DFT results

orthorhombic CaB2C6 (space group Fmm2); HSE06 hybrid DFT; complexity factor of the electrons in HSE06 3; electron mass in HSE06, in the lightest direction 0.19 mₑ; electron mass in HSE06, in the heaviest direction 1.32 mₑ; least vertical distance from the electrons' band to the next, near its edge, in HSE06 0.41 eV; assured complexity factor of the electrons in HSE06 3; assured density-of-states mass of the electrons in HSE06 0.54 mₑ
tetragonal Ga2SiSe (space group I-42d), (110) facet; the study of adsorption in HSE06 (starting from r2SCAN's structures); adsorption energy of CO by HSE06 -0.30 eV
corundum-type Mg4Ta2O9 (space group P-3c1); HSE06 hybrid DFT; formation energy -2.93 eV per atom
rhombohedral Ca4IrO6 (space group R-3c), (12-32) facet; r2SCAN+rVV10; work function 3.17 eV
orthorhombic MgZr2O5 (space group Cmcm); a search for hops corrected in HSE06 (with a learned potential, which alone relaxed some or all structures) (remark: here with no correction for the supercell's size); migration barrier for O by vacancies in all three directions, by HSE06 1.56 eV
monoclinic LaAl3O6 (space group C2/c), As substituting for Al (As_Al); the study of a defect in HSE06 (with r2SCAN's lattice and size correction); defect's donor level by HSE06, below the conduction-band bottom 3.56 eV; defect's deepest level by HSE06, from the nearer band edge 2.15 eV
beta-Nb2N, (10-10) facet; DFT (PBEsol); work function 3.40 eV
monoclinic Tl2ZrO3 (space group P2_1/m); HSE06 hybrid DFT; calculated band gap 2.08 eV
fluorite-type FeSi2; r2SCAN meta-GGA; net magnetic moment 0.00 μB per atom
tetragonal Cu2Au6Ga (space group P4_2/mnm), (101) facet; r2SCAN meta-GGA; surface energy 0.92 J/m²
hexagonal NaGeP (space group P6_3mc); r2SCAN+rVV10; volume 21.2 Å³ per atom
monoclinic Sc2HfN3 (space group C2/m); r2SCAN meta-GGA (remark: 100% if the elements aren't told apart); share of the equilibrium shape on its main form of face 67 %
orthorhombic Ag2SiTe2Se (space group Cmc2_1), (100) facet; r2SCAN+rVV10; surface energy 0.21 J/m²
trigonal ordered Rb0.5Na2.5Bi (space group P3m1); r2SCAN+rVV10; volume 34.0 Å³ per atom
Mg3Nb6O11 (space group P-3m1); r2SCAN meta-GGA; formation energy -2.70 eV per atom
triclinic Mg8Hg3CdSe12 (space group P1); HSEsol; formation energy -1.07 eV per atom
orthorhombic Zr3GaC (space group Cmcm); r2SCAN meta-GGA; density 6.62 g/cm³; energy above competing phases -27 meV/atom; cohesive energy 6.28 eV/atom; states at Fermi level 0.63 per eV per atom
orthorhombic Sc2Pd5Ge3 (space group Cmc2_1), (110) facet; r2SCAN meta-GGA; work function 3.91 eV
hexagonal Pr2Zn2I (space group P6_3/mmc); r2SCAN+rVV10; volume 27.2 Å³ per atom
wolframite InTaO4 (space group P2/c); r2SCAN meta-GGA; depth of the self-trapped electron's level 0.67 eV; electron self-trapping energy 0.04 eV
tetragonal Sr3Al2O6 (space group I4/mmm), site: Sr1; an estimate of Ce³⁺'s light (r2SCAN+U ΔSCF and a learned potential's force constants, scaled to measurement); estimated energy of Ce³⁺'s 5d-4f emission 1.63 eV
LaPt4Zn6 (space group P-6m2), (10-10) surface; r2SCAN meta-GGA; surface energy 1.21 J/m²
Zr4CoAg (space group P4/mmm), (110) surface; r2SCAN meta-GGA; surface energy 1.79 J/m²
D019 Fe3Ga (space group P63/mmc), (0001) surface; r2SCAN meta-GGA; surface energy 1.87 J/m²
pyrochlore Lu2Ge2O7 (space group Fd-3m); HSE06 hybrid DFT; calculated least direct gap 5.50 eV; density 8.53 g/cm³; energy above competing phases 6 meV/atom
rhombohedral Gd2NiRu3 (space group R-3m); r2SCAN meta-GGA; density 10.89 g/cm³; energy above competing phases -5 meV/atom; cohesive energy 5.56 eV/atom; states at Fermi level 0.74 per eV per atom
cubic Sc3AuN (space group Pm-3m); r2SCAN meta-GGA; density 6.82 g/cm³; energy above competing phases 44 meV/atom; cohesive energy 5.35 eV/atom; states at Fermi level 1.21 per eV per atom
cubic Gd2Mo2O7 (space group Fd-3m); r2SCAN meta-GGA; density 7.41 g/cm³; energy above competing phases 42 meV/atom; cohesive energy 6.40 eV/atom; states at Fermi level 0.22 per eV per atom
orthorhombic SrZnO2 (space group Pnma); r2SCAN, without spin-orbit coupling, over all directions; mean electron effective mass 0.35 electron masses
chalcopyrite CuGaTe2; r2SCAN meta-GGA; electronic permittivity by r2SCAN 11.69 [observed: electronic permittivity = 8 (chalcopyrite, from refractive index squared)]
rhombohedral ZnAlAsSe (space group R3m), Ni substituting for Al (Ni_Al); the study of a defect (r2SCAN, against HSE06's band edges); defect's formation energy in mid-gap, under the growth that favours it 1.61 eV
monoclinic Ba16LaMn7O32 (space group C2/m); r2SCAN+U; shear modulus 50 GPa; Young's modulus 129 GPa